Compound & Case & Functional & Remark & Result \\
\hline
nitrided SiO2 on Si(001) & O atom (bonded to 1 P at 1.63 Å and 1 Si at 1.63 Å with an angle of 126°; bonded to the added P; 4.4 Å into the amorphous SiO2 from the other interface) at a Si dangling bond (backed by three O) with P in place of the Si (charge 0; 5.9 Å into the amorphous SiO2 from the interface) in a stack & PBEsol ΔSCF on HSE06 geometries & atoms' shifts narrowly missed their lab check; one small model of the interface & core-level O 1s binding-energy shift (relative to the mean line inside the amorphous SiO2 without the defect) -0.29 eV; initial-state part of the O 1s shift (relative to the mean line inside the amorphous SiO2 without the defect) 0.17 eV; final-state (screening) part of the O 1s shift (relative to the mean line inside the amorphous SiO2 without the defect) -0.46 eV \\
amorphous Ga-Zn oxide (Ga:Zn = 2:1) & O atom (neighbours Ga at 1.87 Å (which has 4 O), Ga at 1.88 Å (5 O), Zn at 1.96 Å (3 O)), defect-free, quenched sample 4 & HSE06 ΔSCF on r2SCAN geometries & not checked against measurements; a learned potential made the glass & core-level O 1s binding-energy shift (relative to its element's mean in the defect-free film) 0.25 eV \\